formula; space group; case; method; result
2H-aluminium nitride; -; under uniaxial strain of +1% in the [0001] direction; MEAM (force field); "energy difference ΔE with respect to the unstrained lattice 0.800 meV atom⁻¹; tension-positive uniaxial stress 2.476 GPa"
orthorhombic Pd1 Sc3; Immm; -; r2SCAN+rVV10; average DOS within approximately ±0.4 eV of the Fermi level 0.953 states/eV per atom